Q: What does r²SCAN give for V migration by the vacancy mechanism in rock-salt TiN (space group Fm-3m) (path: the lowest for long-range travel, on Ti's site, paired with a vacancy of Ti) (remark: a rival form or path lies close; not checked against measurements)?
A: The migration volume (positive if pressure raises the barrier) is 6.2 Å³, the slope of the migration barrier with tensile biaxial strain in the (001) plane (minimum over orientations) is -275 meV/%, the slope of the migration barrier with tensile biaxial strain in the (001) plane (maximum over orientations) is -131 meV/%, the slope of the migration barrier with tensile strain under uniaxial stress along [100] (minimum over orientations) is -113 meV/% and the slope of the migration barrier with tensile strain under uniaxial stress along [100] (maximum over orientations) is 6 meV/%.

Task: estimate the PBEsol result for nitrogen diffusing interstitially in tetragonal rutile SnO2 (path: the lowest for long-range travel along one line, charge +1) (remark: a change of spin could lower the barrier; a rival form or path lies close; not checked against measurements).
Answer: migration volume (positive if pressure raises the barrier) -3.4 Å³

Q: What does r²SCAN give for carbon diffusing interstitially in bixbyite Y2O3 (path: the lowest for long-range travel along one line, charge -2) (remark: a rival form or path lies close; not checked against measurements)?
A: The migration volume (positive if pressure raises the barrier) is -2.0 Å³, the slope of the migration barrier with tensile biaxial strain in the (001) plane (minimum over orientations) is 8 meV/%, the slope of the migration barrier with tensile biaxial strain in the (001) plane (maximum over orientations) is 38 meV/%, the slope of the migration barrier with tensile strain under uniaxial stress along [110] (minimum over orientations) is -101 meV/% and the slope of the migration barrier with tensile strain under uniaxial stress along [110] (maximum over orientations) is 107 meV/%.

Q: What does PBEsol give for chromium diffusing interstitially in cubic In2O3 (path: the lowest for long-range travel, charge +3) (remark: depends on the cell's size; a rival form or path lies close; not checked against measurements)?
A: The migration volume (positive if pressure raises the barrier) is 6.5 Å³.

Task: estimate the PBEsol result for chromium diffusing interstitially in alpha-quartz GeO2 (path: the lowest for long-range travel along one line, charge +3) (remark: a rival form or path lies close; not checked against measurements).
Answer: migration volume (positive if pressure raises the barrier) 5.6 Å³

Task: estimate the PBEsol result for aluminum-vacancy-assisted migration of aluminum-site iron in θ-Al2O3 (space group C2/m, monoclinic) (path: the lowest for long-range travel along one line, charge -3) (remark: a rival form or path lies close; not checked against measurements).
Answer: migration volume (positive if pressure raises the barrier) -3.1 Å³